First-principles data

1. tetragonal strontium titanium oxide [I4/mcm], iridium substitutional on titanium (IrTi), net spin 1 μB at charge 0 and 0 μB at charge -1: DD-r²SCAN (remark: depends on the cell's size; may include a distortion of the host itself) mass-weighted displacement ΔQ between the charge states (0/-1) 1.39 amu^½ Å, largest displacement of an atom between the charge states (0/-1) 0.06 Å
2. aqueous-phase rupture of the W–N linkage in WO2(OH)-NHWO2OH, a molecular model of surface-oxidised tungsten nitride, by HF together with H3O⁺, 3 further explicit waters, etchant at 1 mol/L, its parts already together, a path on which the metal first binds the new group: PBE0-D3(BJ)/SMD//B3LYP-D4 (remark: this method missed its lab check; the metal has fewer neighbors than in many solids, so may react far more easily than its film; the metal may hold too few waters; ωB97M-V's barriers on metals are below measured ones; forms with a further bridge, which can be much lower, were left out) Gibbs energy barrier at 25 °C (largest rise from the reactants or any minimum reached first) 27.2 kJ/mol, log10 of the Eyring rate per bond in s⁻¹ (25 °C, 1 mol/L of preassociated etchant) 8.0
3. polar orthorhombic (Pca21) Hf0.5Zr0.5O2 with Lu on 6.25% of the cation sites and compensating vacancies on 1.56% of the O sites, (111) film at +2% biaxial strain, one quasi-random Hf15Zr15Lu2O63 cell, uniform polarization reversal with oxygen crossing the cation planes, through Pbcm: r²SCAN+rVV10 (remark: not checked against measurements) switching barrier 163.9 meV per formula unit, energy of the reversed state relative to the start, with the dopants left in place -3.3 meV per formula unit, spontaneous polarization (half the charge switched along c) 69.6 μC/cm², spontaneous polarization (normal to the film) 39.6 μC/cm²
4. TaF5* + H* → TaF4* + HF* on TaSi2(10-12) (Si termination, precovered with 13.8 H per nm²), 1.53 nm² cell: optB88-vdW//rev-vdW-DF2 (remark: the same calculation in rev-vdW-DF2 missed its lab check on clean surfaces' barriers; the surface itself rearranges; the barrier may be too high, as the path starts above the reactants' lowest state; the layer rearranges into a higher form than its reference, and a lower one may exist; the barrier may be too low, as DFT didn't follow the whole path; DFT didn't follow the whole path) activation barrier from the separately adsorbed reactants 2.13 eV
5. NbAs (niobium arsenide) [I4_1md], free-standing (112) nanofilm (thickness 1.81 nm), 16 atomic layers, unlike faces with the top one Nb-terminated, 300 K, current along [11-1]: PBEsol on rescaled r²SCAN geometries (remark: not checked against measurements; functionals differ widely on its moments) ballistic conductance per width (Fermi level shifted by -0.2 eV) 2.65 G₀/nm, ballistic conductance per width (Fermi level shifted by -0.1 eV) 3.65 G₀/nm, ballistic conductance per width (Fermi level shifted by +0.1 eV) 3.56 G₀/nm, ballistic conductance per width (Fermi level shifted by +0.2 eV) 4.51 G₀/nm
6. C-type yttrium(III) oxide, zirconium substitutional on yttrium (ZrY), charge 0, spin 1/2, on the Y site with 6 O at a mean 2.28 Å, about C3 symmetry, nucleus: Y with 6 O at 2.25 to 2.33 Å, 3.52 Å from the atom with the most spin, mean of 3 alike: r²SCAN on HSE06 geometries (remark: hardly checked against measurements for such a metal; the isotropic part lacks core polarization) isotropic ⁸⁹Y hyperfine coupling a -4.47 MHz, axial ⁸⁹Y hyperfine coupling b (A∥ = a + 2b) 0.10 MHz
7. (100) germanium substrate, originally bare with buckled dimers in a p(2×2) pattern, that has taken up 6.3 × 10¹⁴ HF/cm², recoil ejection of GeF2 from the surface, kick along the outward normal to the group GeF2 as a whole, which has 2 Ge-Ge bonds to the surface and whose Ge lies 3.38 Å below the highest atom, 1.28 nm² cell at 0 K, one trajectory after a recoil of 3.928 eV: r²SCAN molecular dynamics rise of the GeF2 (at 20.8 fs) 0.530 Å, rise of the GeF2 (at 43.3 fs) 1.01 Å, rise of the GeF2 (at 76.3 fs) 1.51 Å, rise of the GeF2 (at 142.3 fs) 2.00 Å, rise of the GeF2 (at 239.8 fs) 2.51 Å, rise of the GeF2 (at 314.8 fs) 3.01 Å
8. GaF3(01-12) with one added GaF3 unit, reaction Ga* + 3 F* + Zn(C2H5)2(g) → GaF2(C2H5)(g) + ZnF(C2H5)(g) at the added Ga atom (originally bonded to 6 F), 2.01 nm² cell: ωB97M-V//r²SCAN+rVV10 (remark: r2SCAN+rVV10 missed its lab check on which materials etch) overall reaction energy per atom removed 2.07 eV
9. rutile germanium oxide [P4_2/mnm], iridium substitutional on germanium (IrGe), net spin 2 μB at charge +1 and 1 μB at charge 0: DD-r²SCAN transition level above valence band (+1/0) 1.93 eV, transition level below conduction band (+1/0) 3.07 eV
10. bottom Mo(110) / wurtzite Al0.67Sc0.33N (0001) / top Al(111) capacitor at short circuit, 8 cation planes thick, ordered alloy with zigzag chains of the rarer cation, bcc Mo and fcc Al strained to fit the film, abrupt single-domain model, polarized toward the top interface, planes counted from the interface that the polarization points away from: r²SCAN+rVV10 (remark: not checked against measurements) out-of-plane polar cation-anion offset in cation plane 7 0.50 Å, out-of-plane polar cation-anion offset in cation plane 8 0.54 Å
11. OH* on C6H6-precovered Mo(321), 1.2 C6H6 nm⁻², 1.67 nm² cell: RPBE//rev-vdW-DF2 (remark: the same calculation in rev-vdW-DF2 missed its lab check on clean surfaces; the clean surface's cell may differ in width) change in adsorption energy from the clean surface (positive if weaker) 0.15 eV
12. monoclinic zirconium oxide [P2_1/c], yttrium substitutional on zirconium (YZr), net spin 1 μB at charge 0 and 0 μB at charge -1: HISS (remark: the same atoms are lower as another defect; the host also self-traps holes; from an extrapolated curve; such barriers missed their lab check, and real ones can be far lower) classical capture barrier from the configuration-coordinate curves (hole capture at charge -1) 0.02 eV, Marcus capture barrier (hole capture at charge -1) 0.02 eV
13. H transfer from adsorbed CH3OH to the surface, leaving adsorbed CH3O, on Ru(0001) already bearing 1.9 MeCp ligands per square nanometer, 1.59 nm² cell: rev-vdW-DF2 (remark: not checked against measurements) reaction energy (each species adsorbed separately) -0.83 eV
14. Si substituting for Co at the coincidence interface of Si-terminated CoSi2(111) with Ta-terminated WC-type TaN(0001), substituting for Co 1.0 Å from the interface plane, one antisite atom per 0.86 nm², matched at 7:12 surface cells, rotated by 10.9°, TaN strained by -2.2% and -2.2%: DFT (r2SCAN) (remark: not checked against measurements; an idealized interface, with no sites tried inside the TaN) segregation energy from a substitutional site in bulk CoSi2 (negative if bound) 0.30 eV
15. α-cristobalite SiO2(101) with 4.9 single silanols per nm², etch step (*O)3SiF + HF(g) + H2O(g) → (*O)2SiF2 + *OH + H2O(g) (HF breaking the Si-O back bond, with H2O as the proton's relay; biaxially strained by -2%), 1.57 nm² cell: HSE06-D3(BJ)//r²SCAN+rVV10 with a CCSD(T) cluster correction (remark: r2SCAN+rVV10 missed its lab check on barriers; a better way to the gas may need less) overall barrier (largest rise from any state to a later one, desorption included) 1.53 eV
16. Ti [P63/mmc], Ta on Ti's site at the prismatic ⟨a⟩ edge dislocation, Burgers vector 1/3⟨11-20⟩, line along [0001], glide plane (1-100), one defect per 9.2 Å of line: RPBE on PBEsol geometries (remark: the same calculation in r2SCAN missed its lab check in other metals) binding energy to the dislocation (positive if they attract) 0.17 eV
17. amorphous gallium zinc oxide with an atomic Ga:Zn ratio of 2:1, O atom (bonded to 3 Ga; 3.19 Å from the defect) at an O vacancy holding one H (charge +1; as H on metal; the missing O was bonded to 2 Ga and 1 Zn; nearest metals Ga at 1.7 Å, Zn at 1.8 Å, Ga at 3.0 Å, Zn at 3.3 Å and Ga at 3.5 Å): HSE06 on r²SCAN geometries (remark: such values missed their lab check; a learned potential made the glass) quadrupole coupling C_Q of ¹⁷O 5.35 MHz
18. gas-phase dissociative ionization e⁻ + Y(NEtMe)2(OH) → Y(NEtMe)2 + OH⁺ + 2 e⁻: B2GP-PLYP-D3(BJ)//ωB97X-D3(BJ) (remark: not checked against measurements) thermochemical threshold energy at 0 K 18.34 eV
19. clean anatase-TiO2(101) slab, N atom (bonded to 2 H and N; donating 2 H bonds to O) of intact adsorbed N2H4, coverage 0.86 per nm²: HSE06 ΔSCF on r²SCAN+rVV10 geometries (remark: not checked against measurements) core-level N 1s binding-energy shift (relative to N bonded to 2 H and N in gaseous N2H4) -0.81 eV
20. amorphous-phase AlOF, ligand transfer F* + CCl4 → Cl* + CFCl3, which hands Cl to a top Al atom (originally bonded to 4 F and 2 O), 1.39 nm² cell: transition-state theory on RPBE//r²SCAN+rVV10 (remark: r2SCAN+rVV10 missed its lab check on barriers; a higher saddle may lie on the way; one site of one small amorphous model; the starting site has a lower form; this method's largest rise lies between other states) log10 of the rate of crossing the barrier in s⁻¹ (from the gas at 1 Torr, per free site, 150 °C) -18.5, log10 of the rate of crossing the barrier in s⁻¹ (from the gas at 1 Torr, per free site, 250 °C) -14.6, log10 of the rate of crossing the barrier in s⁻¹ (from the gas at 1 Torr, per free site, 350 °C) -12.0
21. adsorption structure of GeH4 on bare, non-hydroxylated m-HfO2(001), coverage 0.95 per nm², intact: r²SCAN+rVV10 (remark: the surface is metastable, as it has a lower form; at best metastable, as a reacted form is lower in r2SCAN+rVV10) deformation energy of the surface 0.05 eV, deformation energy of the adsorbate 0.05 eV, interaction energy of the deformed adsorbate and surface -0.65 eV, nonlocal dispersion term of the adsorption energy -0.21 eV, zero-point energy change on adsorption 0.06 eV, highest harmonic wavenumber of the adsorbate 2226 cm-1
22. amorphous indium gallium oxide with an atomic In:Ga ratio of 2:1, Ga atom (neighbours O at 1.84, 1.87, 1.89, 1.99 and 2.16 Å; nearest metal Ga at 2.86 Å), defect-free, quenched sample 6: r²SCAN ΔSCF (remark: not checked against measurements; a learned potential made the glass) core-level Ga 2p binding-energy shift (relative to its element's mean in the defect-free film) 0.05 eV
23. ZrSi2 (zirconium disilicide) [Cmcm], interstitial magnesium (Mg_i): PBEsol on r²SCAN geometries (remark: not checked against measurements) solution energy (against bulk Mg) 3.44 eV
24. GaP (gallium(III) phosphide), cadmium–silicon defect pair (CdGa–SiGa), charge 0, Cs symmetry, local vibrational mode: the 2nd highest of 3: HSE06 at r²SCAN's lattice harmonic wavenumber (64-site cell, one k-point) 469 cm-1
25. h-boron nitride [P6_3/mmc], silicon–vacancy defect pair (SiB–VN), at the measured lattice, charge +2: DFT (r2SCAN) (remark: such values missed their lab check) initial-state N 1s binding-energy shift from the perfect crystal (mean over 2 atoms 2.1 Å from the defect's centre) 1.82 eV, initial-state N 1s binding-energy shift from the perfect crystal (one atom 2.5 Å from the defect's centre) 3.47 eV, initial-state N 1s binding-energy shift from the perfect crystal (mean over 2 atoms 2.6 Å from the defect's centre) 2.43 eV, initial-state N 1s binding-energy shift from the perfect crystal (mean over 2 atoms 3.0 Å from the defect's centre) 2.37 eV
26. SiO2/4H-SiC (polar faces, model 4), C atom (bonded to 1 C at 1.64 Å and 3 Si at 1.91 to 1.94 Å; 1.5 Å from the defect's centre; 1.3 Å into the 4H-SiC from the interface at the Si face (0001) of 4H-SiC) at a regular C-C bond with added NH (charge 0; 0.1 Å into the 4H-SiC from the interface at the Si face (0001) of 4H-SiC) in a stack: hybrid DFT (HSE06) (remark: one small model of the interface; a bond of the stack has broken; the named bond stays whole, and another breaks) intrinsic-atomic-orbital (IAO) charge of C (ground state) -0.80 e
27. bare AlN(10-10), ordered monolayer of the thiol C11H24S (R-SH → RS* + H*, R = undecyl, H* on a surface anion), 4.32 molecules per nm², 2 per cell: optB88-vdW on rev-vdW-DF2 geometries (remark: this kind of calculation missed its lab check; such changes were mostly too negative) change in work function on coating (the step in the vacuum level, with no band bending) -0.46 eV
28. surface step NH3* + F* ⟶ NH2* + HF* on Mo5Si3(110) terminated by Si: optB88-vdW//rev-vdW-DF2 (remark: not checked against measurements) reaction energy (each species adsorbed separately) 0.65 eV
29. interstitial H in amorphous In-Ga-Zn oxide (In:Ga:Zn = 2:2:1), 168-atom sample no. 8: hybrid DFT (HSE06) (remark: a learned potential made the glass; the activation energy is too high, to judge by measurements) long-range migration barrier from the deepest site (charge +1) 1.05 eV
30. 4H-silicon carbide [P6_3mc], magnesium–vacancy defect pair (MgSi–VC), 4H polytype, charge -2, Cs symmetry: DFT (r2SCAN) mean distance from Mg to 3 C neighbours (for the defect's Mg) 2.120 Å, net spin moment 0 μB
31. isolated neutral Tc–Re atom pair, lowest electronic state found, head-on collision, by centre-of-mass energy: scalar-relativistic CCSD(T) (remark: not checked against measurements; lacks spin-orbit coupling, which matters here; less sure, as one determinant describes the pair poorly) distance of closest approach (at 1 eV) 1.711 Å, distance of closest approach (at 3 eV) 1.655 Å, distance of closest approach (at 10 eV) 1.535 Å
32. cleavage of hydrogen from surface-bound N(CH3)3, with CH3N(CH2)CH3 and H both staying adsorbed, on Ni2Al3(10-11) terminated by aluminum: rev-vdW-DF2 (remark: this method missed its lab check) activation barrier from the adsorbed reactant 1.21 eV, energy of the transition state relative to the gas-phase reactant 0.11 eV